Calculations on Al(CH3CH(CH2)CH3)I2 adsorbed on Al/Sc-terminated Al3Sc(111) with rev-vdW-DF2 (remark: some starts fell apart, so it may be short-lived) yield a length of the longest Al-I bond within the adsorbed species of 2.84 angstrom.